With GGA-PBEsol, we obtain for the band of the O-H stretch of hydrogen-bonded OH bonded to Hf and Si (one mode per cell) at the reacting site before the step O-HfCl3* + iPrOH → O-HfCl2(OiPr)* + HCl (earlier: HfCl4 binds at O-H and loses Cl as HCl) on hydroxylated (101) face of α-cristobalite SiO2 with 4.9 OH nm⁻² present as single silanols (1.6 nm² surface cell) a mean length of the stretching bonds of 0.998 Å.